With DFT (r2SCAN), we obtain for the (100) surface of CdRh$_2$O$_4$ (cadmium rhodium oxide) in Fd$\bar{3}$m (remark: may be polar) a surface energy of 1.72 J m-2.
Calculations on the (100) surface of Bi$_7$Ta$_3$O$_{18}$ (bismuth tantalum oxide) in C2/m with DFT (r2SCAN) yield a surface energy of 0.75 J m-2.
With r2SCAN+rVV10, we obtain for the (110) S3 Se1 Zn4 surface in P$\bar{4}$3m a surface energy of 0.65 J m-2.
Calculations on the (123) surface of Ba6Mg7F26 in Immm with DFT (r2SCAN) yield a surface energy of 0.60 J m-2.
Calculations on the (001) surface of In$_2$SnTe (indium tin telluride) in P4/nmm with DFT (r2SCAN) yield a surface energy of 0.16 J m-2.
Calculations on the (211) C15 YIr$_2$ surface with DFT (r2SCAN) yield a surface energy of 2.18 J m-2.
Calculations on the (114) surface of Ta$_5$Ge$_3$ (tantalum germanide) in I4/mcm with DFT (r2SCAN) yield a surface energy of 2.25 J m-2.
Calculations on the (10$\bar{1}$) intermetallic Cd$_2$GaBi$_5$ surface in Cm with DFT-PBEsol (remark: perhaps lowered by a distortion) yield a surface energy of 0.37 J m-2.